First-principles data

At the r²SCAN level, NaNbF6 (R-3) shows a mean atomic volume of 16.6 Å³ per atom.

According to r2SCAN+U, FeCrI2F2 (Pmna) has a mean atomic volume of 22.3 Å³ per atom.